DFT results

Calculations on MgCd3O4 in Pm-3m with HSE06 hybrid DFT (remark: doubtful: it includes the strain energy of another functional's geometry) yield a mixing enthalpy with respect to Fm-3m CdO and Fm-3m MgO of 101.3 meV atom⁻¹.